First-principles data

At the Meep, on r2SCAN+rVV10 with the gap of HSE06 level, RhSiSe (Pbca) shows a wire-grid polarization extinction ratio (PER) at 365 nm of 38.3 dB and an optical transmittance of the wire grid at a wavelength of 365 nm of 58 %.
According to Meep, on r2SCAN, Re2TaTi (Fm-3m) has a wire-grid polarization extinction ratio (PER) at 365 nm of 56.9 dB and an optical transmittance of the wire grid at a wavelength of 365 nm of 57 %.
According to Meep, on r2SCAN, Re2TiW (R-3m) has a wire-grid polarization extinction ratio (PER) at 365 nm of 47.7 dB and an optical transmittance of the wire grid at a wavelength of 365 nm of 60 %.
According to Meep, on r2SCAN with the gap of HSE06, AlAsGe2In2Li2 (Imm2) (gap: HSE06, wavelength: 365, period: 100, width: 30, height: 150) has a wire-grid polarization extinction ratio (PER) at 365 nm of 62.2 dB and an optical transmittance of the wire grid at a wavelength of 365 nm of 57 %.
At the Meep, on r2SCAN level, Sr2AuSi3 (Fddd) shows a wire-grid polarization extinction ratio (PER) at 365 nm of 30.5 dB and an optical transmittance of the wire grid at a wavelength of 365 nm of 65 %.
At the Meep, on r2SCAN level, C3Pr4Si8W8 (P4/mmm) shows a wire-grid polarization extinction ratio (PER) at 365 nm of 37.1 dB and an optical transmittance of the wire grid at a wavelength of 365 nm of 64 %.
According to Meep, on r2SCAN with the gap of HSE06, Li2In3Si2Sb (Imm2) has a wire-grid polarization extinction ratio (PER) at 365 nm of 52.3 dB and an optical transmittance of the wire grid at a wavelength of 365 nm of 57 %.
At the Meep, on r2SCAN level, AuSi3Sr3 (C2/m) (gap: HSE06, wavelength: 365, period: 100, width: 30, height: 150) shows a wire-grid polarization extinction ratio (PER) at 365 nm of 24.0 dB and an optical transmittance of the wire grid at a wavelength of 365 nm of 65 %.